Computed values

HSE06 with spin–orbit coupling predicts that holes in Tl2SnCl6 [Fm-3m] has a S (300 K, doping 1e+18 cm⁻³) of 605 μV K⁻¹, a S (300 K, doping 1e+19 cm⁻³) of 408 μV K⁻¹, a S (300 K, doping 1e+20 cm⁻³) of 217 μV K⁻¹ and a S (300 K, doping 1e+21 cm⁻³) of 70 μV K⁻¹.

HSE06 with spin–orbit coupling gives n-type conduction in tetragonal MgP2 [P43212, tetragonal] a S (300 K, doping 1e+18 cm⁻³) of -527 μV K⁻¹, a S (300 K, doping 1e+19 cm⁻³) of -329 μV K⁻¹, a S (300 K, doping 1e+20 cm⁻³) of -141 μV K⁻¹ and a S (300 K, doping 1e+21 cm⁻³) of -37 μV K⁻¹.

HSE06 with spin–orbit coupling predicts that positive charge carriers (holes) in trigonal Sn2Sb2Te4S [P-3m1, trigonal] has a S (300 K, doping 1e+21 cm⁻³) of 42 μV K⁻¹.

HSE06 with spin–orbit coupling gives positive charge carriers (holes) in tetragonal BaMg2Sn2 [P4/nmm, tetragonal] a S (300 K, doping 1e+18 cm⁻³) of 3 μV K⁻¹, a S (300 K, doping 1e+19 cm⁻³) of 3 μV K⁻¹ and a S (300 K, doping 1e+20 cm⁻³) of 4 μV K⁻¹.

HSE06 with spin–orbit coupling gives positive charge carriers (holes) in orthorhombic CaPtGe2 [Immm, orthorhombic] a S (300 K, doping 1e+18 cm⁻³) of -4 μV K⁻¹ and a S (300 K, doping 1e+19 cm⁻³) of -4 μV K⁻¹.

HSE06 with spin–orbit coupling predicts that positive charge carriers (holes) in 14H-silicon carbide has a S (300 K, doping 1e+18 cm⁻³) of 599 μV K⁻¹, a S (300 K, doping 1e+19 cm⁻³) of 401 μV K⁻¹, a S (300 K, doping 1e+20 cm⁻³) of 210 μV K⁻¹ and a S (300 K, doping 1e+21 cm⁻³) of 69 μV K⁻¹.

HSE06 with spin–orbit coupling gives n-type conduction in monoclinic Li2B6O9F2 [Cc, monoclinic] a S (300 K, doping 1e+21 cm⁻³) of -10 μV K⁻¹.

r2SCAN with spin–orbit coupling gives n-type conduction in orthorhombic Bi2O2(TeO3) [Aem2, orthorhombic] a S (300 K, doping 1e+21 cm⁻³) of -8 μV K⁻¹.

HSE06 with spin–orbit coupling gives n-type conduction in tetragonal Ag4TiSe4 [I-42m, tetragonal] a S (300 K, doping 1e+18 cm⁻³) of -607 μV K⁻¹, a S (300 K, doping 1e+19 cm⁻³) of -410 μV K⁻¹, a S (300 K, doping 1e+20 cm⁻³) of -219 μV K⁻¹ and a S (300 K, doping 1e+21 cm⁻³) of -56 μV K⁻¹.

HSE06 with spin–orbit coupling gives n-type conduction in monoclinic Cu2O (copper(I) oxide) [P21/m, monoclinic] a S (300 K, doping 1e+20 cm⁻³) of -27 μV K⁻¹.

r2SCAN with spin–orbit coupling predicts that positive charge carriers (holes) in trigonal Mg4CdS5 [P3m1, trigonal] has a S (300 K, doping 1e+18 cm⁻³) of 507 μV K⁻¹, a S (300 K, doping 1e+19 cm⁻³) of 311 μV K⁻¹, a S (300 K, doping 1e+20 cm⁻³) of 126 μV K⁻¹ and a S (300 K, doping 1e+21 cm⁻³) of 31 μV K⁻¹.

r2SCAN with spin–orbit coupling predicts that n-type conduction in triclinic SrSb2F12 [P-1, triclinic] has a S (300 K, doping 1e+21 cm⁻³) of -25 μV K⁻¹.

HSE06 with spin–orbit coupling predicts that positive charge carriers (holes) in trigonal SrMg2FeH8 [P-3m1, trigonal] (remark: The holes are so heavy that they may hop rather than move in bands, which the calculation assumes) has a S (300 K, doping 1e+18 cm⁻³) of 831 μV K⁻¹, a S (300 K, doping 1e+19 cm⁻³) of 632 μV K⁻¹, a S (300 K, doping 1e+20 cm⁻³) of 434 μV K⁻¹ and a S (300 K, doping 1e+21 cm⁻³) of 237 μV K⁻¹.

r2SCAN with spin–orbit coupling gives positive charge carriers (holes) in tetragonal ZrCuSiAs [P4/nmm, tetragonal] (remark: The undoped crystal's own electrons and holes change the coefficient by 10 μV/K or more up to 10²¹ per cm³ at 300 K, up to 10²¹ at 600 K and up to 10²¹ at 900 K, and the second set's often at heavier doping and lower temperature too. Those values, of which some even have their sign reversed, hang on the overlap, and on giving electrons and holes the same relaxation time. r2SCAN can close a real gap. HSE06 gives these bands no gap) a S (300 K, doping 1e+18 cm⁻³) of -6 μV K⁻¹ and a S (300 K, doping 1e+20 cm⁻³) of -7 μV K⁻¹.

HSE06 with spin–orbit coupling predicts that holes in YIrGe2 [Immm] has a S (300 K, doping 1e+20 cm⁻³) of -7 μV K⁻¹.

HSE06 with spin–orbit coupling gives positive charge carriers (holes) in trigonal Na2(NH3)2B12H12 [P-3m1, trigonal] (remark: The holes are so heavy that they may hop rather than move in bands, which the calculation assumes) a S (300 K, doping 1e+18 cm⁻³) of 796 μV K⁻¹, a S (300 K, doping 1e+19 cm⁻³) of 598 μV K⁻¹, a S (300 K, doping 1e+20 cm⁻³) of 400 μV K⁻¹ and a S (300 K, doping 1e+21 cm⁻³) of 204 μV K⁻¹.